| crystal | symmetry | case | theory | magnetic-ion PDOS normalized to the total DOS at the poorer DMFT gap edge (0 when the gap is absent or determined by a wide band) [%] |
|---|---|---|---|---|
| TaMnCo2Sb2 | I-42d | double counting: fixed, kelvin: 600 | r2SCAN+DMFT at 600 K with a fixed double counting | 0.00 |
| MnYB$_{2}$ | Pnma | double counting: fixed, kelvin: 600 | r2SCAN+DMFT at 600 K with a fixed double counting | 0.00 |
| Al$_{2}$Fe$_{4}$TaTi | P4/mmm | double counting: fixed, kelvin: 600 | r2SCAN+DMFT at 600 K with a fixed double counting | 0.00 |
| MnFeSi | P-62m | double counting: fixed, kelvin: 600 | r2SCAN+DMFT at 600 K with a fixed double counting | 0.00 |